First-principles data

| Formula | Symmetry | Functional | Result | observed |
|---|---|---|---|---|
| YPt3B2 | P6/mmm | MACE-MPA-0 (machine-learned potential) | isotropic shear modulus μ (Hill approximation) 95.69 GPa; modulus of elasticity (Hill average) 249.9 GPa; elastic tensor component C11 336.2 GPa; elastic tensor component C12 129.9 GPa; elastic tensor component C13 163.2 GPa; elastic tensor component C33 351.0 GPa | - |
| Ti3NbRu3Co | P4mm | CHGNet 0.3.0 (machine-learned potential) | isotropic shear modulus μ (Hill approximation) 11.08 GPa; modulus of elasticity (Hill average) 32.59 GPa; elastic tensor component C11 210.7 GPa; elastic tensor component C12 169.9 GPa; elastic tensor component C13 170.8 GPa; elastic tensor component C33 205.2 GPa | - |
| Mg5Cu3 | Cmmm | MACE-MPA-0 (machine-learned potential) | isotropic shear modulus μ (Hill approximation) 24.22 GPa; modulus of elasticity (Hill average) 63.15 GPa; ν (Hill average) 0.304; longitudinal acoustic velocity (polycrystalline average) 4.772 km/s; transverse elastic wave velocity in the polycrystal 2.534 km/s; θ_D^el 326.7 K | - |
| wurtzite HgS | P63mc | DFT (LDA) | isotropic shear modulus μ (Hill approximation) 16.92 GPa; modulus of elasticity (Hill average) 47.50 GPa; elastic tensor component C33 100.3 GPa; elastic tensor component C44 14.13 GPa; transverse elastic wave velocity in the polycrystal 1.457 km/s; θ_D^el 169.8 K | HgS (cinnabar, P3121): transverse speed of sound 1.27 km/s; HgS (phase not stated): Debye temperature 152 K (calorimetric, extrapolated to 0 K) |
| SnAs4Se7 | P-3m1 | rev-vdW-DF2 | isotropic shear modulus μ (Hill approximation) 29.08 GPa; modulus of elasticity (Hill average) 71.56 GPa; elastic tensor component C11 105.7 GPa; elastic tensor component C12 26.61 GPa; elastic tensor component C13 27.86 GPa; elastic tensor component C33 48.53 GPa | - |
| MgSiCl6 | R-3 | PET-MAD-S 1.6 (machine-learned potential) | isotropic shear modulus μ (Hill approximation) 26.77 GPa; modulus of elasticity (Hill average) 64.38 GPa; elastic tensor component C11 64.00 GPa; elastic tensor component C12 11.09 GPa; elastic tensor component C13 23.54 GPa; elastic tensor component C33 88.71 GPa | - |
| Co3AgCu4 | Cm | PET-OMat-S (machine-learned potential) | isotropic shear modulus μ (Hill approximation) 48.15 GPa; modulus of elasticity (Hill average) 130.0 GPa; ν (Hill average) 0.350; longitudinal acoustic velocity (polycrystalline average) 4.791 km/s; transverse elastic wave velocity in the polycrystal 2.302 km/s; θ_D^el 333.7 K | - |
| TaAg3 | Fm-3m | EAM (force field) | isotropic shear modulus μ (Hill approximation) 24.59 GPa; modulus of elasticity (Hill average) 68.84 GPa; ν (Hill average) 0.400 | - |